First-principles data

Task: estimate the r2SCAN result for orthorhombic B₂MoO₆ in #72.
Answer: shear modulus of elasticity 32.6 GPa, tensile modulus 83.3 GPa, Poisson's ratio ν 0.28, theoretical density 3.54 g/cm³, bulk modulus (K) 60.6 GPa and universal anisotropic index 1.9

Task: estimate the r2SCAN result for tetragonal Pt₉Sb₂Zr in #123.
Answer: maximum ρλ over the transport axes 28.2 ×10⁻¹⁶ Ω m²